DFT results

Ca_Hf-Ta_Hf in monoclinic HfO2 (charge 0, spin 1/2, about C1 symmetry, nucleus: O with 2 Hf at 2.04 to 2.11 Å, 1 O at 2.12 Å and 1 Ca at 2.35 Å, with the most spin) was studied in HSE06 (remark: this charge is never the stable one), where its p-projected spin magnetization within the atom's PAW sphere equals 0.511 electrons.
C on Al's site next to Mg on Al's site in α-Al2O3 (space group R-3c) (charge +3, spin 3/2, about C1 symmetry, nucleus: O with 3 Al at 1.86 to 2.00 Å, 2.77 Å from the atom with the most spin) was studied in HSE06 (remark: the ground state is unsure), where its p-projected spin magnetization within the atom's PAW sphere equals 0.587 electrons.